Computed values

crystal & system & functional & remark & result \\
\hline
rutile TiO2 & H_i-H_i complex, charge +1, spin 1/2, about C1 symmetry, nucleus: O with 3 Ti at 1.89 to 2.04 Å and 1 H at 2.01 Å, 2.04 Å from the atom with the most spin & r2SCAN on HSE06 geometries & this charge is never the stable one; in a test radical the isotropic part was over 25% off the all-electron value & isotropic ¹⁷O hyperfine coupling a 3.60 MHz; axial ¹⁷O hyperfine coupling b (A∥ = a + 2b) -1.99 MHz \\
adsorbate-free TiN(100) paired with non-crystalline Al2O3 bearing 7.2 OH per square nanometre & initial uptake of bis(cyclopentadienyl)dihydridomolybdenum after the inhibitor acetic acid (100 Pa; a full layer wherever it stays), precursor partial pressure 10 Pa & transition-state theory on r2SCAN+rVV10 (no better than guessing on published processes) & this method missed its lab check on sticking probabilities; first steps on ideal surfaces, not a film's selectivity; one patch of a glass that a learned potential made; the slab has a lower form; this approach missed its lab check on selectivity; uptake on Al2O3 is rough; uptake on TiN(100) is rough & log10 of the uptake rate on TiN(100) over that on Al2O3 (150 °C) 1.5 \\